Computed values

Compound & Symmetry & System & Method & Remark & Result \\
\hline
monoclinic hafnia & P21/c & defect pair of S replacing O and an O vacancy (S(O)–V(O)), on the O site with 3 Hf neighbours at a mean 2.08 Å and the O site with 3 Hf neighbours at a mean 2.08 Å, net spin 1 μB at charge +3 and 0 μB at charge +2, in a metastable form at charge +2 & DD-r2SCAN + one-dimensional multiphonon theory with HSE06 coupling & it has rearranged away from the named sites; one charge is never the lowest (negative U); the host also self-traps holes; the repulsion is overstated; such values missed their lab check badly, and real capture can be far faster & hole-capture cross section of the +2 charge state at room temperature, direct multiphonon process 1.7e-19 cm² \\
amorphous indium-gallium oxide (3:1 In:Ga) & - & In atom (bonded to 6 O; 3.59 Å from the defect) at an O vacancy (charge +2; the missing O was bonded to 2 In and 2 Ga; nearest metals Ga at 2.0 Å, Ga at 2.1 Å, In at 2.6 Å, In at 2.7 Å and In at 3.6 Å) & LAK on r2SCAN geometries & such values missed their lab check, which had only other elements; a learned potential made the glass; the sign means little, as η is near 1 & C_Q(¹¹⁵In) -127 MHz \\
C out-diffusion at the (0001) face of ferromagnetic cobalt & - & 2.1 C atoms/nm², from its most stable site up to 2.15 Å deep to that on the surface & RPBE on rescaled rev-vdW-DF2 geometries & the same calculation in rev-vdW-DF2 missed its lab check & energy barrier for the entire pathway, neglecting zero-point vibrational energy 0.97 eV \\
monoclinic ZrO2 & P21/c & N on O's site next to Ta on Zr's site, charge -1, spin 1/2, on the O site with 4 Zr at a mean 2.21 Å, about C1 symmetry, nucleus: N with 1 Ta at 2.11 Å and 3 Zr at 2.12 to 2.19 Å, part of the defect, 2.11 Å from the atom with the most spin & r2SCAN on HSE06 geometries & - & CQ(¹⁴N) 0.68 MHz; integrated spin magnetization in the atom's Voronoi volume 0.028 electrons \\
amorphous indium gallium zinc oxide with an atomic ratio of In:Ga:Zn = 5:1:6 & - & H atom (of a hydroxyl; nearest O at 1.007 and 1.60 Å; its O has Zn at 1.98 Å (which has 4 O), Zn at 2.00 Å (4 O), In at 2.20 Å (5 O)) at interstitial H (charge +1; as a hydroxyl; nearest metals Zn at 2.4 Å, Zn at 2.4 Å, In at 2.6 Å, Ga at 2.7 Å and In at 2.9 Å) & HSE06 on r2SCAN geometries & such values missed their lab check, which had only other elements; a learned potential made the glass & ²H C_Q 0.175 MHz; asymmetry parameter η of the electric field gradient tensor 0.05 \\
F-covered bixbyite Y2O3(111) with 3.1 F atoms per nm² & - & reaction Y* + 3 F* + 2 HNMe2(g) → Y vacancy + YF(NMe2)2(g) + 2 HF(g) at a top Y atom (originally bonded to 3 O and 3 F), 1.94 nm² cell & RPBE//r2SCAN+rVV10 & r2SCAN+rVV10 missed its lab check on which materials etch & energy change of the overall reaction per etched atom 9.00 eV \\
H2O* → OH* + H* on Mo(321) precovered with 2.7 CH2CHCH2/nm² & - & 1.11 nm² cell & optB88-vdW//rev-vdW-DF2 & the same calculation in rev-vdW-DF2 missed its lab check on clean surfaces' barriers & reverse barrier referenced to the products adsorbed separately 1.97 eV; ΔΔE_TS (covered − clean, each vs. gas phase) 0.17 eV \\
Al7BN8 & Cm & Ir replacing Al (Ir(Al)), an ordered alloy, on the 4b site with 4 N neighbours at a mean 1.90 Å & r2SCAN with HSE06 band edges & spin-orbit coupling matters here, and is left out; less sure for a partly filled d or f shell; an unsure finite-size correction; the host's gap may be too narrow & charge-state transition level (3+/2+) referenced to the VBM 0.49 eV; charge-state transition level (3+/2+) under the CBM 4.59 eV; charge-state transition level (3−/4−) referenced to the VBM 4.50 eV; charge-state transition level (3−/4−) under the CBM 0.58 eV \\
1T-SnS2 (monolayer, free-standing), defect: Al adatom & - & - & HSE06 & a shallow level, mostly set by the cell's size; depends on the cell's size; the adatom has sunk in, nearly as a split interstitial; the same atoms are lower as another defect; such values missed their lab check & charge-state transition level (1+/0) referenced to the VBM 2.06 eV; charge-state transition level (1+/0) under the CBM 0.46 eV; defect level ε(+1/0) with respect to the vacuum level -5.38 eV \\
Sn adatom on W(100) & - & - & PBEsol & the same calculation in r2SCAN+rVV10 missed its lab check on barriers & hopping diffusion barrier E_hop along the lowest-barrier direction 1.230 eV; activation energy for surface diffusion by hopping, second-lowest-barrier direction 1.514 eV; activation barrier for atomic exchange between the adatom and the surface layer 1.706 eV \\
amorphous SiBCN with 8% H (modelled as Si28B24N54C8H10) & - & reaction Si-C + CH3OH → Si-OCH3 + H-C of one molecule with one Si-C bond, at one 1.82 Å bond picked for a low transition state, with the attacked Si bonded to 3 N and 1 C, and the leaving C to 1 B and 2 Si at angles of 106° and 133° to the bond & r2SCAN+rVV10 & barely checked against measurements; the glass is a bond-switching model; other bonds change too; this glass's gap and easiest reactions may be those of defects; probably about 0.2 eV too low, to judge by coupled cluster on molecules; the attacked bond doesn't fully break & activation energy relative to the molecule's lowest-energy state next to the bond 0.71 eV \\
V_O–NH complex near the o-HfO2(100)/a-SiO2 interface & - & 0.7 Å into the orthorhombic HfO2 from interface 1 & r²SCAN & one site in one model; a lower state of another sort isn't counted; not checked against measurements & passivation reaction energy (negative if exothermic) exchanging atoms with N2 molecules and H2 molecules (Fermi level at mid-gap of orthorhombic HfO2) -0.51 eV; passivation reaction energy (negative if exothermic) from NH3, releasing H2 (Fermi level at mid-gap of orthorhombic HfO2) 0.48 eV \\
atomic C adsorbed on Ru/Si-terminated CsCl-type RuSi(110) precovered with 14.4 Si per nm² & - & 0.97 nm² cell & rev-vdW-DF2 & the surface itself rearranges & d(C_ads–Si_surf), shortest 1.83 Å \\
F-covered monoclinic ZrO2(-111), 18.0 F atoms/nm² & - & reaction Zr(NMe2)3* + F* + HNMe2(g) → Zr(NMe2)4* + HF(g) at a top Zr atom (originally bonded to 6 F; already out on the surface, 6.4 Å from its lattice site), in a rebuilt form of the surface, 1.33 nm² cell & RPBE//r2SCAN+rVV10 & not checked against measurements; includes a rearrangement of the surface; the surface has many rebuilt forms, and lower ones may exist; the surface is metastable, as it has a lower form & reaction energy ΔE for taking up the ligand 2.97 eV \\
amorphous In-Ga-Zn oxide (In:Ga:Zn = 1:1:2) & - & O atom (bonded to 2 Ga and 2 Zn; 3.76 Å from the defect) at an O vacancy with one H 4.8 Å away (charge -1; as H on metal; the missing O was bonded to 1 In and 2 Zn; the metals nearest to the vacant site are In at 1.4 Å, Zn at 2.0 Å, Zn at 2.5 Å, Zn at 3.1 Å and Zn at 3.3 Å) & LAK on r2SCAN geometries & such values missed their lab check; a learned potential made the glass; metals trap two of the electrons, and in HSE06 such forms are almost never as stable as charge +1 & C_Q(¹⁷O) 2.98 MHz \\
adsorbed cyclo[CCHCH2CHCHCHCHCH] on θ-phase CuAl2(101) with Al/Cu termination & - & - & RPBE//rev-vdW-DF2 & the same calculation in rev-vdW-DF2 missed its lab check & ΔE_form (ref. CH4(g) and H2(g)) 11.32 eV \\
GaAs (gallium arsenide) & - & defect pair of Zn replacing Ga and interstitial H (Zn(Ga)–H(i)), charge 0, C3v symmetry, local vibrational mode: the highest of 2, mainly a stretch of As-H & r²SCAN & - & fractional contribution of the defect's hydrogen atom to the kinetic energy of the mode 0.99; angle between ⟨111⟩ and the displacement of the defect H atom 0 ° \\
adsorbate-free ZrN(100) & - & ordered monolayer of the phosphonic acid C4H11O3P (R-PO(OH)2 → RPO3H* + ½ H2, R = butyl), 3.18 molecules per nm², 1 per cell & BEEF-vdW on rev-vdW-DF2 geometries & this kind of calculation missed its lab check; such changes were mostly too negative & WF shift vs. uncoated substrate 0.28 eV \\
bare Cu(100) & - & reaction WCl5 → WCl4* + Cl* (dissociative adsorption), 1.01 nm² cell & r2SCAN+rVV10 & - & R(W-Cl) in the transition-state geometry, bond broken 3.29 Å; lower bound on the TS imaginary frequency 53 cm^-1 \\
amorphous In-Ga-Zn oxide (In:Ga:Zn = 1:4:1) & - & Ga atom (bonded to 4 O; 2.48 Å from the defect) at an O vacancy holding one H (charge +1; as H on metal; the missing O was bonded to 3 Ga; nearest metals Ga at 1.8 Å, Ga at 2.0 Å, Ga at 2.5 Å, Ga at 3.4 Å and In at 3.6 Å) & LAK on r2SCAN geometries & such values missed their lab check; a learned potential made the glass & C_Q (e²qQ/h) of ⁷¹Ga 22.9 MHz \\
amorphous indium gallium zinc oxide with an atomic ratio of In:Ga:Zn = 2:3:1 & - & O atom (bonded to 3 In and 1 Zn; to 2 In and 1 Zn without the defect; 3.21 Å from the defect) at an O vacancy (charge +2; the missing O was bonded to 2 In and 2 Zn; nearest metals In at 1.8 Å, Zn at 2.0 Å, Zn at 2.3 Å, In at 3.0 Å and Ga at 3.3 Å) & HSE06 on r2SCAN geometries & such values missed their lab check; a learned potential made the glass & C_Q(¹⁷O) 1.77 MHz \\
F⁻ formation from gaseous TaF5(NH3) by electron-induced ion-pair dissociation, leaving TaF4(NH3)⁺ & - & - & CCSD(T)//ωB97X-D3(BJ) & not checked against measurements & thermodynamic threshold energy at 0 K 9.47 eV \\
Ga vacancy near the Si3N4 interface on both polar faces of Al0.25Ga0.75N & - & 3.2 Å into the Al0.25Ga0.75N from interface 1, the metal face, (0001), of Al0.25Ga0.75N against Si3N4 & r²SCAN & one site in one model; a metastable level in HSE06; the defect moves or rebonds away from this site; includes a wider rearrangement of the stack; a broken-symmetry spin state; the same calculation in HSE06 missed its lab check & E(+2/+1) − EV, with EV of Al0.25Ga0.75N 0.41 eV \\
bare α-Al2O3(0001) & - & C atom (bonded to N and 3 C) of intact adsorbed Ta(NtBu)(NEt2)3, coverage 0.73 per nm² & r2SCAN+rVV10 & partly dissociated, with a bond stretched by over 18% & bonded C–N distance 1.45 Å; bond length d(C-C) 1.54 Å; z coordinate relative to the highest non-hydrogen atom of the slab without adsorbate 3.7 Å \\
H interstitial in amorphous In-Si-Zn-O (In:Si:Zn = 3:1:2) & - & 145-atom sample no. 1 & DD-PBE0 + transition-state theory with r2SCAN prefactors & a learned potential made the glass; the activation energy is too high, to judge by measurements on In-Ga-Zn oxides & log₁₀(D / cm² s⁻¹) in charge state +1 at 100 °C -18.8; log₁₀(D / cm² s⁻¹) in charge state +1 at 200 °C -15.1; log₁₀(D / cm² s⁻¹) in charge state +1 at 300 °C -12.7; log₁₀(D / cm² s⁻¹) in charge state +1 at 400 °C -11.0 \\
amorphous In-Ga-Zn oxide (In:Ga:Zn = 2:1:2) & - & O atom (bonded to 3 In and 1 Ga at 2.00 to 2.37 Å), defect-free, quenched sample 7 & HSE06 on r2SCAN geometries & such values missed their lab check; a learned potential made the glass & C_Q(¹⁷O) 4.37 MHz \\
the gas-phase protolysis GaF3 + (CH3)3CNH2 → Ga((CH3)3CNH)F2 + HF & - & - & collision-limit rate theory on PW6B95-D3(BJ)//ωB97X-D3(BJ) & the same calculation in ωB97M-V missed its lab check on rates; no saddle was found, and the real rate may be far lower; the pair may be trapped as a complex & log10 of an upper limit on the rate constant (cm³ molecule⁻¹ s⁻¹) at 100 °C in the high-pressure limit -12.5; log10 of an upper limit on the rate constant (cm³ molecule⁻¹ s⁻¹) at 200 °C in the high-pressure limit -12.0; log10 of an upper limit on the rate constant (cm³ molecule⁻¹ s⁻¹) at 300 °C in the high-pressure limit -11.6; log10 of an upper limit on the rate constant (cm³ molecule⁻¹ s⁻¹) at 400 °C in the high-pressure limit -11.3 \\
4H-SiC(11-20):H & - & reaction Cl(g) + H* → HCl(g) (abstraction by a radical) at a surface Si atom, 1.07 nm² cell & r2SCAN+rVV10 & this method missed its lab check on barriers; a barrierless path may exist; a lower path may exist; other bonds change too & ΔE‡ (from the start of the path) 0.44 eV; transition state energy with respect to the isolated reactants -0.58 eV; reverse activation energy from the adsorbed products 0.54 eV; overall energy barrier including desorption (largest rise from any state to a later one) 0.44 eV \\
the reaction SiH2Cl2* → SiH2Cl* + Cl* on Co/Si-terminated CoSi(100) precovered with 3.2 Me-amd per nm² & - & 1.56 nm² cell, Me-amd: N,N'-dimethylacetamidinate & optB88-vdW//rev-vdW-DF2 & the same calculation in rev-vdW-DF2 missed its lab check on clean surfaces' barriers; the layer rearranges into a lower form than its reference; the layer has a lower arrangement that the search missed & reverse barrier referenced to the products adsorbed separately 1.30 eV \\
near-interface C interstitial in nitrided SiO2/4H-SiC on the polar faces & - & 1.2 Å into the amorphous SiO2 from interface 1, the Si face, (0001), of 4H-SiC against nitrided SiO2, bonded to 1 C + 1 H at charge +2, bonded to 1 C + 1 H + 2 Si at charge -2 & HSE06 & one site in one model; the defect moves or rebonds away from this site; not converged with the cell's size; this method missed its lab check & +2/+1 trap level above the valence band edge of 4H-SiC 0.67 eV; EC − ε(+2/+1) of 4H-SiC 2.47 eV; thermodynamic charge-state transition energy (+2/+1) measured from the valence band top of amorphous SiO2 3.22 eV; thermodynamic transition level (+2/+1), energy below the conduction band minimum of amorphous SiO2 4.25 eV \\
α-beryllium oxide & - & Be vacancy (V(Be)), net spin 3 μB at charge +1 and 2 μB at charge 0 & DD-r2SCAN & such values missed their lab check & Franck–Condon shift dFC in charge state +1, from the geometry of charge state 0 1.29 eV; HR factor, q = +1, starting at the q = 0 geometry 13; effective phonon frequency ħΩ for charge state +1 in the +1/0 configuration coordinate diagram 88 meV; Franck–Condon shift dFC in charge state 0, from the geometry of charge state +1 1.36 eV; HR factor, q = 0, starting at the q = +1 geometry 13; effective phonon frequency ħΩ for charge state 0 in the +1/0 configuration coordinate diagram 99 meV \\
H-Ge(111) surface with each top Ge atom singly terminated & - & etch step (*Ge)SiHCl2 + HCl(g) → *GeH + SiHCl3(g) (HCl breaking the last Si-Ge back bond), 1.25 nm² cell & rev-vdW-DF2//r2SCAN+rVV10 & r2SCAN+rVV10 missed its lab check on barriers & ΔE‡ relative to the adsorbed reactants 1.41 eV; barrier height relative to the separated reactants 1.20 eV; reverse activation energy relative to the adsorbed products 1.83 eV; overall energy barrier (largest increase from any state to a subsequent one, including desorption) 1.41 eV \\